With r²SCAN+D4, we obtain for Bi2As2O5S (P-1, No. 2) a wavenumber of the lowest optical phonon at the Γ point of 42 cm-1 and a highest zone-centre vibrational frequency including the LO shift of 735 cm-1.